First-principles data

When AlAu<sub>3</sub> in Pm-3m is calculated with PET-OMAD-S (machine-learned potential), the bulk modulus K is 144 GPa.
We ran MACE-MPA-0 (machine-learned potential) on Al<sub>2</sub>AgMn in P4/mmm and found that its bulk modulus K is 111 GPa.
We ran PBE+D3(BJ) on MoSeTe in P-6m2 and found that its bulk modulus K is 53 GPa.
When Ir<sub>2</sub>GdKS<sub>6</sub> in P4/mmm is calculated with PET-OMat-S (machine-learned potential), the bulk modulus K is 97 GPa.
We ran EAM (force field) on L12 Au<sub>3</sub>Cu and found that its bulk modulus K is 157 GPa.
When Heusler AlRu<sub>2</sub>Ta in Fm-3m (in the MoRu<sub>2</sub>Al lattice) is calculated with DFT-PBEsol, the bulk modulus K is 304 GPa.
When ordered K<sub>0.5</sub>Li<sub>0.5</sub>TaO<sub>3</sub> in R3 is calculated with DFT-PBEsol, the bulk modulus K is 55 GPa.
When rock salt ScSe in Fm-3m is calculated with DFT-PBEsol, the bulk modulus K is 92 GPa.
We ran SevenNet-l3i5 (machine-learned potential) on ordered Mg<sub>2</sub>Sn<sub>0.5</sub>Si<sub>0.5</sub>O<sub>4</sub> in P3m1 and found that its bulk modulus K is 101 GPa.
When Mn<sub>2</sub>Fe in P-3m1 is calculated with PET-OMat-S (machine-learned potential), the bulk modulus K is 137 GPa.
We ran SevenNet-l3i5 (machine-learned potential) on LuLi<sub>2</sub>Cl<sub>5</sub> in I4/m and found that its bulk modulus K is 20 GPa.
When wurtzite HgTe is calculated with PET-OMAD-S (machine-learned potential), the bulk modulus K is 38 GPa. In experiments on HgTe (4-coordinated), the bulk modulus is 42.3 GPa.
When ordered Mg<sub>0.2</sub>Cd<sub>0.8</sub>O in R3m is calculated with DFT (LDA), the bulk modulus K is 118 GPa.
When TaScO<sub>4</sub> in P-1 is calculated with DFT-PBEsol, the bulk modulus K is 188 GPa.
When ordered W<sub>0.5</sub>Mo<sub>0.5</sub>N in P6<sub>3</sub>/mmc is calculated with DFT (LDA), the bulk modulus K is 418 GPa.
We ran MACE-MPA-0 (machine-learned potential) on Ru<sub>4</sub>Mn in R-3m and found that its bulk modulus K is 238 GPa.
When ordered In<sub>0.25</sub>Ga<sub>0.75</sub>Te<sub>0.25</sub>Se<sub>0.75</sub> in P3m1 is calculated with MACE-MPA-0+D3(BJ) (machine-learned potential), the bulk modulus K is 31 GPa.
When B1 ScSb is calculated with DFT-PBE, the bulk modulus K is 66 GPa. In experiments on it, the bulk modulus is 58 GPa.
We ran MACE-MPA-0 (machine-learned potential) on InCu<sub>2</sub>LaBa<sub>2</sub>O<sub>7</sub> in Pmm2 and found that its bulk modulus K is 89 GPa.
When Cu<sub>4</sub>Mg<sub>3</sub>O<sub>7</sub> in R3m is calculated with MACE-MPA-0 (machine-learned potential), the bulk modulus K is 121 GPa.
When TaWMo2P4 in Amm2 is calculated with PET-OMat-S (machine-learned potential), the bulk modulus K is 208 GPa.
We ran SevenNet-0 (machine-learned potential) on ordered Mg<sub>0.25</sub>Hg<sub>0.5</sub>Zn<sub>0.25</sub>Te in Pmm2 and found that its bulk modulus K is 37 GPa.
When YScN<sub>2</sub> in P4/mmm is calculated with DFT-PBE, the bulk modulus K is 174 GPa.
When ordered Ta<sub>0.5</sub>Nb<sub>0.5</sub>P in Imm2 is calculated with DFT-PBEsol, the bulk modulus K is 211 GPa.